{"formula": "NaCl-type strontium selenide", "xc": "DFT-PBE", "theoretical least direct gap [eV]": 2.82, "observed": "smallest direct gap = 4.47 eV (NaCl structure, 2 K, at X)"}
{"formula": "yttrium pyrogermanate (Y2Ge2O7)", "sg": "C2/m, #12", "xc": "hybrid DFT (HSE06)", "theoretical least direct gap [eV]": 5.90}